[DFT (r2SCAN)] Cd2ZnS3 (space group P63mc), (10-10) surface plane, 3.5 Å thick: E_vac − E_CBM = 3.41 eV
[rev-vdW-DF2] Sn4Zn4Te7Se (space group Cm) (remark: doubtful): mean density of states in a window of roughly ±0.4 eV centred on EF = 0.148 states/eV per atom
[hybrid DFT (HSE06)] C15 LaRh2, substitutional Ni on the Rh site, substitution level 1/16: substitution energy = 0.64 eV
[HSE12s] RuRhNi2 (space group I-4m2), (100) surface, 7.2 Å film (remark: doubtful: it includes the strain energy of another functional's geometry): surface energy = 2.73 J/m^2
[r2SCAN+D3(BJ)-ATM] CuSbS2 (space group P-1), neutral S vacancy (3-fold site), 32-atom cell: calculated widest DOS gap near the Fermi level EF = 0.860 eV, calculated highest occupied to lowest unoccupied eigenvalue gap = 0.860 eV [expt.: undoped CuSbS2 (phase not stated): band gap = 1.55 eV (300 K, indirect, optical absorption)]
[HSE12s] HfSn2S4Se2 (space group C2/m), free-standing 2D crystal, N = 2 layers: calculated E_gap = 1.30 eV
[DFT (r2SCAN)] Ru4PdSi5 (space group P4/mmm): enthalpy of formation = -0.54 eV per atom
[DFT (LDA)] L10 TaIr, (110) surface plane, 10.1 Å thick: mean density of states in a window of roughly ±0.2 eV centred on EF = 0.963 states/eV per atom
[DFT (PBEsol)] CsAgRuCl6 (space group P312): largest atomic spin magnetic moment = 1.200 μB
[r2SCAN+D3(BJ)] SrTa4O11 (space group P6322), Y substituting for Ta (site 1 of 2), 1 in 8 (remark: doubtful: it includes the strain energy of another functional's geometry): substitution energy = 4.19 eV
[DFT (PBEsol)] Hf6CuZn5 (space group C2/m), neutral Hf-site vacancy (next to 1 Cu and 7 Zn), 24-atom simulation cell: mean density of states in a window of roughly ±0.4 eV centred on EF = 0.849 states/eV per atom
[DFT (r2SCAN)] In4PAsSb2 (space group P3m1), Bi substituting for As, 1 in 4: a-axis length = 4.462 Å, lattice parameter c = 14.69 Å, average bond length at the dopant site (4 nearest neighbors) = 2.859 Å, ΔV_atom/V_atom = 1.892 %